Simulation summary

r2SCAN+rVV10 gives RuO4 on H-precovered Ru(0001) at one monolayer, H in fcc hollows (undissociated, 0.99 molecules/nm²) (remark: at best metastable, as a reacted form is lower in r2SCAN+rVV10) a shortest bond from adsorbate O to surface Ru of 2.18 Å and a largest change in Ru-O bond length on adsorption of 0.095 Å.